First-principles data

Crystal  Symmetry  Case  Theory  Highest phonon frequency at q = 0 for the cell used in the calculation [cm-1]
MgO  -  nanosheet  PET-OMAD-S (machine-learned potential)  641.3
ZrSiO₄  F4̄3m, no. 216  -  rigid-ion Morse (force field)  1073
Sn  Pm-3m  -  DFT (LDA)  121.3
SiWO₅  Amm2, no. 38  -  PET-OMat-S (machine-learned potential)  931.0